HSE06 predicts that InSiGe2C3N (Pm) (on the lattice of GaSiGe2C3N) has an average electron effective mass of 0.37 m₀. r²SCAN gives ordered Zr0.75Ti0.25As (P3m1) (under 5 GPa pressure) a ΔV/V of -3.652 %. SCAN gives Pb3HgTe4 (P4/mmm) a heat of formation of -0.3 eV/atom. rev-vdW-DF2 predicts that GaAl3N2Sb2 (Pm) has an average volume per atom of 18 Å3/atom. PET-OMAD-S (machine-learned potential) gives ordered Sr0.5Ca0.5N2 (C2) (under 4 GPa pressure) an average volume per atom of 13 Å3/atom. vdW-DF3-opt1 predicts that WCoGe (Pnma) has a DOS within ~0.4 eV of E_F of 0.713 states/eV per atom. PBEsol gives ordered Mg0.25Zn0.75Ni (P4/mmm) (in the unit cell of MgPd4Zn3) a bulk elastic modulus of 58 GPa. PBEsol gives orthorhombic nickel germanide (Pnma) a DOS within ~0.2 eV of E_F of 0.274 states/eV per atom.